DFT results

Compound & Theory & Spin moment at the Pd site [μ_B] \\
\hline
face-centered cubic Pd & vdW-DF2 & 0.35 \\